{"compound": "BaCaZnBi2", "space_group": "Cmc21, #36", "system": "germanium-for-bismuth substitution (8-fold site), 1 out of 12", "method": "r²SCAN", "lattice parameter along the a axis [Å]": 4.725, "cell parameter along the b axis [Å]": 18.59, "unit-cell edge length c [Å]": 7.481, "⟨dNN⟩ (dopant site, 8-fold coordination) [Å]": 3.075, "change in cell volume per atom [%]": -1.562}
{"compound": "HfNbSe3Te", "space_group": "Pm, #6", "method": "r2SCAN+rVV10", "lattice parameter along the a axis [Å]": 6.349, "cell parameter along the b axis [Å]": 3.656, "unit-cell edge length c [Å]": 12.77, "calculated density [g/cm^3]": 7.124, "nearest-neighbor distance averaged over all atoms [Å]": 2.655, "β angle of the conventional unit cell [degrees]": 90.11}
{"compound": "beta-NaFeO2-type ZnGeN2", "system": "gold-for-zinc substitution, 1 out of 8", "method": "r²SCAN", "lattice parameter along the a axis [Å]": 5.463, "cell parameter along the b axis [Å]": 6.524, "unit-cell edge length c [Å]": 5.197, "⟨dNN⟩ (dopant site, 4-fold coordination) [Å]": 2.243, "change in cell volume per atom [%]": 2.031}
{"compound": "MgLaNi2As2", "space_group": "C2/m, #12", "system": "lead-for-magnesium substitution, 1 out of 4", "method": "r²SCAN", "lattice parameter along the a axis [Å]": 7.047, "cell parameter along the b axis [Å]": 4.066, "unit-cell edge length c [Å]": 7.775, "⟨dNN⟩ (dopant site, 12-fold coordination) [Å]": 2.983, "change in cell volume per atom [%]": 7.197}
{"compound": "B2 VRu", "space_group": "Pm-3m", "system": "Sr substituting for V, 1 in 16", "method": "r²SCAN", "lattice parameter along the a axis [Å]": 3.025, "⟨dNN⟩ (dopant site, 8-fold coordination) [Å]": 2.826, "change in cell volume per atom [%]": 3.910}
{"compound": "YCuAs2", "space_group": "C2/m", "system": "Si substituting for As (4-fold site), 1 in 16", "method": "r²SCAN", "remark": "doubtful: the cells may differ in a second way, such as a distortion that only some of them made, so their differences needn't come from the stated change", "lattice parameter along the a axis [Å]": 5.488, "cell parameter along the b axis [Å]": 5.487}
{"compound": "RhNiCuZn", "space_group": "F-43m, #216", "system": "cobalt-for-copper substitution, 1 out of 8", "method": "r²SCAN", "lattice parameter along the a axis [Å]": 5.809, "⟨dNN⟩ (dopant site, 8-fold coordination) [Å]": 2.490, "change in cell volume per atom [%]": 0.278}
{"compound": "Nb5Si3", "space_group": "Fmmm", "system": "Bi substituting for Si (site 3 of 3), 1 in 12", "method": "r²SCAN", "lattice parameter along the a axis [Å]": 9.383, "cell parameter along the b axis [Å]": 9.427, "unit-cell edge length c [Å]": 11.96, "⟨dNN⟩ (dopant site, 9-fold coordination) [Å]": 2.757, "change in cell volume per atom [%]": 2.628}
{"compound": "BaSi2", "space_group": "P6/mmm, #191", "system": "cesium-for-barium substitution, doped with 4.17% cesium", "method": "r²SCAN", "lattice parameter along the a axis [Å]": 4.110, "unit-cell edge length c [Å]": 5.163, "⟨dNN⟩ (dopant site, 12-fold coordination) [Å]": 3.595, "change in cell volume per atom [%]": 0.526}
{"compound": "Ag2CO3", "space_group": "P21/m, #11", "system": "tellurium-for-silver substitution, 1 out of 12", "method": "PBEsol", "remark": "doubtful", "lattice parameter along the a axis [Å]": 3.225, "change in cell volume per atom [%]": 7.255}
{"compound": "Sr2AuZn3", "space_group": "Fmmm, #69", "system": "gallium-for-zinc substitution (site 2 of 2), 1 out of 18", "method": "r²SCAN", "lattice parameter along the a axis [Å]": 8.546, "cell parameter along the b axis [Å]": 9.023, "unit-cell edge length c [Å]": 15.59, "⟨dNN⟩ (dopant site, 3-fold coordination) [Å]": 2.563, "change in cell volume per atom [%]": -0.030}
{"compound": "Nb3WV2C6", "space_group": "Pm, #6", "system": "tantalum-for-niobium substitution (site 3 of 3), 1 out of 6", "method": "r²SCAN", "lattice parameter along the a axis [Å]": 5.364, "cell parameter along the b axis [Å]": 3.085, "unit-cell edge length c [Å]": 7.502, "⟨dNN⟩ (dopant site, 6-fold coordination) [Å]": 2.208, "change in cell volume per atom [%]": -0.083}
{"compound": "Nb3Al2C", "space_group": "P4132, #213", "system": "nickel-for-aluminum substitution, 1 out of 8", "method": "r²SCAN", "lattice parameter along the a axis [Å]": 7.072, "⟨dNN⟩ (dopant site, 12-fold coordination) [Å]": 2.834, "change in cell volume per atom [%]": -0.845}
{"compound": "SrLaPt2As2", "space_group": "P-3m1, #164", "method": "r²SCAN", "lattice parameter along the a axis [Å]": 4.318, "unit-cell edge length c [Å]": 8.598, "calculated density [g/cm^3]": 9.170, "nearest-neighbor distance averaged over all atoms [Å]": 2.754, "minimum interatomic distance [Å]": 2.493}
{"compound": "Li4MoO5", "space_group": "P-1, #2", "system": "selenium-for-oxygen substitution (site 1 of 5), 1 out of 20", "method": "HSE06", "lattice parameter along the a axis [Å]": 5.278, "cell parameter along the b axis [Å]": 5.381, "unit-cell edge length c [Å]": 7.659, "⟨dNN⟩ (dopant site, 6-fold coordination) [Å]": 2.406, "change in cell volume per atom [%]": 9.686}
{"compound": "Tl2GeF6", "space_group": "P-3m1, #164", "method": "r²SCAN", "lattice parameter along the a axis [Å]": 5.841, "unit-cell edge length c [Å]": 4.792, "calculated density [g/cm^3]": 6.983, "nearest-neighbor distance averaged over all atoms [Å]": 2.069, "minimum interatomic distance [Å]": 1.816}
{"compound": "TaWCr4", "space_group": "F-43m", "method": "r²SCAN", "lattice parameter along the a axis [Å]": 6.829}
{"compound": "HfZrV4", "space_group": "F-43m, #216", "system": "molybdenum-for-hafnium substitution, 1 out of 4", "method": "PBEsol", "lattice parameter along the a axis [Å]": 7.199, "⟨dNN⟩ (dopant site, 16-fold coordination) [Å]": 2.980, "change in cell volume per atom [%]": -1.503}
{"compound": "GaAl6P2As5", "space_group": "R3m, #160", "system": "silicon-for-aluminum substitution (site 6 of 6), 1 out of 18", "method": "r²SCAN", "lattice parameter along the a axis [Å]": 3.975, "unit-cell edge length c [Å]": 67.70, "⟨dNN⟩ (dopant site, 4-fold coordination) [Å]": 2.362, "change in cell volume per atom [%]": -0.512}
{"compound": "BeAg2SnSe4", "space_group": "I-4, #82", "system": "bismuth-for-selenium substitution, 1 out of 16", "method": "HSE06", "lattice parameter along the a axis [Å]": 6.023, "unit-cell edge length c [Å]": 11.05, "avg. dopant–NN distance [Å]": 2.508, "change in cell volume per atom [%]": 1.817}
{"compound": "NaTlO2", "space_group": "P63/mmc, #194", "system": "mercury-for-sodium substitution, 1 out of 8", "method": "r²SCAN", "lattice parameter along the a axis [Å]": 3.367, "unit-cell edge length c [Å]": 11.31, "⟨dNN⟩ (dopant site, 6-fold coordination) [Å]": 2.485, "change in cell volume per atom [%]": 1.562}
{"compound": "RbCsAu4AsP", "space_group": "F222, #22", "method": "r²SCAN", "lattice parameter along the a axis [Å]": 8.553, "cell parameter along the b axis [Å]": 8.559, "unit-cell edge length c [Å]": 14.75, "calculated density [g/cm^3]": 6.841, "nearest-neighbor distance averaged over all atoms [Å]": 2.723, "average distance from P to its 4 nearest neighbors [Å]": 2.327}
{"compound": "ScWCr4", "space_group": "F-43m, #216", "method": "r²SCAN", "lattice parameter along the a axis [Å]": 6.883}
{"compound": "Sc5Sb3S", "space_group": "P63/mcm, #193", "system": "indium-for-scandium substitution (8-fold site), doped with 10% indium", "method": "r²SCAN", "lattice parameter along the a axis [Å]": 8.548, "unit-cell edge length c [Å]": 6.189, "⟨dNN⟩ (dopant site, 8-fold coordination) [Å]": 3.124, "change in cell volume per atom [%]": 2.191}
{"compound": "CaNb6Sn6", "space_group": "P6/mmm", "system": "Al substituting for Sn (site 2 of 3), 1 in 18", "method": "r²SCAN", "lattice parameter along the a axis [Å]": 5.781, "unit-cell edge length c [Å]": 9.702, "⟨dNN⟩ (dopant site, 6-fold coordination) [Å]": 2.917, "change in cell volume per atom [%]": -0.455}
{"compound": "Nb2CuAl3", "space_group": "P63/mmc, #194", "system": "palladium-for-copper substitution, doped with 16.7% palladium", "method": "r²SCAN", "lattice parameter along the a axis [Å]": 5.141, "unit-cell edge length c [Å]": 7.960, "⟨dNN⟩ (dopant site, 6-fold coordination) [Å]": 2.514, "change in cell volume per atom [%]": 0.615}
{"compound": "Cd4Zn3Te7", "space_group": "R3m", "system": "Ag substituting for Cd (site 1 of 4), 1 in 12", "method": "r²SCAN", "lattice parameter along the a axis [Å]": 4.478, "unit-cell edge length c [Å]": 77.66, "⟨dNN⟩ (dopant site, 4-fold coordination) [Å]": 2.743, "change in cell volume per atom [%]": -0.644}
{"compound": "Zn2SiO4", "space_group": "I-42d", "system": "Ag substituting for Si, 1 in 8", "method": "HSE06", "lattice parameter along the a axis [Å]": 7.053, "unit-cell edge length c [Å]": 6.560, "⟨dNN⟩ (dopant site, 4-fold coordination) [Å]": 2.013, "change in cell volume per atom [%]": 2.046}
{"compound": "Ga2Al5P7", "space_group": "Imm2", "system": "Si substituting for Ga, 1 in 4", "method": "r²SCAN", "lattice parameter along the a axis [Å]": 3.920, "cell parameter along the b axis [Å]": 26.97, "unit-cell edge length c [Å]": 5.374, "⟨dNN⟩ (dopant site, 4-fold coordination) [Å]": 2.281, "change in cell volume per atom [%]": -0.880}
{"compound": "TaMo2", "space_group": "P-3m1, #164", "system": "manganese-for-molybdenum substitution (next to 2 Mo and 6 Ta), 1 out of 24", "method": "r²SCAN", "lattice parameter along the a axis [Å]": 4.501, "unit-cell edge length c [Å]": 5.534, "⟨dNN⟩ (dopant site, 8-fold coordination) [Å]": 2.725, "change in cell volume per atom [%]": -0.783}
{"compound": "La2CoAlO6", "space_group": "R-3, #148", "method": "HSE06", "lattice parameter along the a axis [Å]": 5.363, "unit-cell edge length c [Å]": 13.03, "calculated density [g/cm^3]": 7.059, "nearest-neighbor distance averaged over all atoms [Å]": 2.012, "minimum interatomic distance [Å]": 1.896}
{"compound": "Sc2HfNbGe2", "space_group": "P-4m2, #115", "method": "r²SCAN", "lattice parameter along the a axis [Å]": 3.992, "unit-cell edge length c [Å]": 7.436, "calculated density [g/cm^3]": 7.100, "nearest-neighbor distance averaged over all atoms [Å]": 2.833, "average distance from Hf to its 8 nearest neighbors [Å]": 2.829}